First-principles data

[LDA] m-Hf0.5Zr0.5O2 (space group P21/c) with substitutional Al at 6.25% and Ti at 3.12% of cation sites plus charge-compensating vacancies at 1.56% of O sites, stress-free, one quasi-random Zr15Hf14Al2TiO63 cell (remark: not checked against measurements): one third of the trace of the optical dielectric tensor = 5.08
[PBEsol on HSE06 geometries] hexagonal La2O3 [P-3m1], Hf on La's site next to Hf on La's site, charge +1, spin 1/2, about C1 symmetry, nucleus: Hf with 6 O at 2.10 to 2.15 Å, part of the defect, 3.96 Å from the atom with the most spin (remark: this charge is never the stable one): spin density integrated over the atom's Voronoi cell = 0.005 electrons